Calculated properties

* LaAlF6 (Fm-3m), +2% uniaxial strain along [110]: EV93 (remark: doubtful) hole mass (harmonic mean over directions) 5.723 m_e
* C4H4N8O2 (P21/c), -2.4% uniaxial strain along [001]: r2SCAN hole mass (harmonic mean over directions) 3.214 m_e
* Pb4MgS3Se2 (I4mm), +4.5% shear strain between [100] and [001]: r2SCAN+rVV10 (remark: doubtful: the cells may differ in a second way, such as a distortion that only some of them made, so their differences needn't come from the stated change) hole mass (harmonic mean over directions) 0.283 m_e
* Li4B4TeSSe6 (P1): PBEsol hole mass (harmonic mean over directions) 0.374 m_e
* alpha-quartz GeO2 (P3121), -3% uniaxial strain along [0001]: HSE06 (remark: doubtful) hole mass (harmonic mean over directions) 3.218 m_e
* Pb4MgS5 (I4): LAK hole mass (harmonic mean over directions) 0.515 m_e
* C4H5N3O5 (P-1), -2.4% biaxial strain in the (001) plane: SOGGA (remark: doubtful) hole mass (harmonic mean over directions) 4.063 m_e
* C4H5N3Se (P-1), on the lattice of C4H5N3S: HSE06+D3(BJ) (remark: doubtful) hole mass (harmonic mean over directions) 2.846 m_e
* CaSbAsO6 (P312): r2SCAN hole mass (harmonic mean over directions) 3.573 m_e
* C2H4P4 (Cc): vdW-DF3-opt1 hole mass (harmonic mean over directions) 1.374 m_e
* Al6As5Sb (Pm): r2SCAN hole mass (harmonic mean over directions) 0.285 m_e, median energy of the optical transitions 4.662 eV
* CaSnN2 (P4/nmm): AM05 hole mass (harmonic mean over directions) 0.590 m_e
* MgIn2S4 (R-3m): r2SCAN+rVV10 hole mass (harmonic mean over directions) 0.974 m_e
* Pb2SnTi3O9 (P4/mmm), at 4 GPa: r2SCAN hole mass (harmonic mean over directions) 0.464 m_e
* Ga2Te5 (I4/m), +1% uniaxial strain along [100]: LDA (remark: doubtful) hole mass (harmonic mean over directions) 0.456 m_e
* SnS2 (R-3m): rev-vdW-DF2 hole mass (harmonic mean over directions) 0.923 m_e
* CsBiSSe (R3m), +1.6% biaxial strain in the (0001) plane: r2SCAN hole mass (harmonic mean over directions) 0.944 m_e, energy relative to the unstrained cell 3.317 meV/atom, mean in-plane stress, positive in tension 1.001 GPa
* Li4Ba2SrCaP4 (C2/m), -0.75% uniaxial strain along [100]: r2SCAN hole mass (harmonic mean over directions) 0.289 m_e
* Cd2Zn3Se3Te2 (Cm): PBEsol hole mass (harmonic mean over directions) 0.171 m_e
* C22H8NiO6S12 (P21/c), at 3 GPa: LDA hole mass (harmonic mean over directions) 1.187 m_e
* CdBe4S3Te2 (Imm2), +3.38% shear strain between [001] and [100]: PBEsol hole mass (harmonic mean over directions) 0.432 m_e, energy relative to the unstrained cell 3.216 meV/atom, shear stress 1.598 GPa
* BaAl2Fe2O7 (P63/m), at 4.5 GPa: HSE06 (remark: doubtful) hole mass (harmonic mean over directions) 1.679 m_e
* ordered Mo0.25W0.75S2 (Imm2), -1.5% uniaxial strain along [100], other dimensions held: r2SCAN+D3(BJ) hole mass (harmonic mean over directions) 0.691 m_e, energy relative to the unstrained cell 3.442 meV/atom, uniaxial stress, positive in tension -4.008 GPa
* Ga4AlAsN6 (R3): PBEsol hole mass (harmonic mean over directions) 1.338 m_e